Calculated properties

Q: What does WC give for cubic LiMgHgAs (F4̄3m)?
A: The shear modulus (Hill average) is 26.13 GPa, the Young's modulus (Hill average) is 68.20 GPa, the elastic constant C11 is 117.5 GPa, the elastic constant C12 is 28.61 GPa, the elastic constant C44 is 18.04 GPa and the Poisson's ratio (Hill average) is 0.305.

Q: What does PET-OMat-S+D3(BJ) (machine-learned potential) give for rhombohedral MgCd₆Se₆Te (R3m)?
A: The energy of formation is -0.59 eV/atom.

Q: What does r²SCAN+SOC give for tetragonal Ca₃LaFe₄C₄ (I4mm) ((100) biaxial strain, ε = -0.5%)?
A: The theoretical band gap is 0.00 eV.

Q: What does SevenNet-0 (machine-learned potential) give for trigonal SrLaAg₂Sn₂ (P3̄m1)?
A: The elastic constant C44 is 15.70 GPa, the Poisson's ratio (Hill average) is 0.326, the longitudinal speed of sound in a polycrystal is 3.272 km/s, the transverse speed of sound in a polycrystal is 1.663 km/s and the elastic Debye temperature is 182.5 K.

Task: estimate the SOGGA result for rock-salt thallium bromide.
Answer: static permittivity 18.6
Measurements on TlBr (cubic, Pm-3m) find a static permittivity of 29.8 (298 K).

Task: estimate the rVV10 result for MoSnS2Se2 (P-6m2) (remark: doubtful: it relaxed to a cell whose proportions differ from the given one's by over 8%).
Answer: volume 22.2 Å³/atom

Q: What does r²SCAN+rVV10 give for W3Se2Te4 (P-6m2)?
A: The volume is 24.7 Å³/atom.

Q: What does AM05 give for tetragonal KCd₂AlS₄ (I4̄2m)?
A: The volume is 24.9 Å³/atom.

Task: estimate the HSE06 result for triclinic ordered Si₀.₅Ge₀.₅O₂ (P1).
Answer: volume 13.7 Å³/atom

Q: What does OFR2 give for Ni2PdPt3Sb6 (R-3)?
A: The volume is 19.3 Å³/atom.

Task: estimate the HSE06+BSE result for monoclinic ordered Ga₀.₅Al₀.₅N (C2/m) (lattice fixed to that of ScAlN₂).
Answer: refractive index at 589 nm with excitons 2.508

Q: What does optB88-vdW give for MnCo (Pmma)?
A: The density of states within about 0.4 eV of the Fermi level is 1.113 states/eV per atom and the largest spin moment on one atom is 0.856 μB.

Task: estimate the LDA result for trigonal La₃Sb₂Te (P3̄m1).
Answer: volume 32.5 Å³/atom

Task: estimate the PBEsol result for orthorhombic RbK₂F₃ (Immm) (remark: doubtful).
Answer: hole mass (harmonic mean over directions) 4.641 m_e

Q: What does HSE06 give for monoclinic Cd₂HgSeTe₂ (Cm) (+3.38% shear, axes [001] and [010])?
A: The lowest optical phonon at the zone centre (negative if imaginary) is 29.92 cm⁻¹.

Q: What does PET-OMAD-S (machine-learned potential) give for cubic IrAsTe (P2₁3)?
A: The shear modulus (Hill average) is 82.21 GPa, the Young's modulus (Hill average) is 206.8 GPa, the elastic constant C11 is 279.2 GPa, the elastic constant C12 is 74.07 GPa, the elastic constant C44 is 70.86 GPa and the Poisson's ratio (Hill average) is 0.258.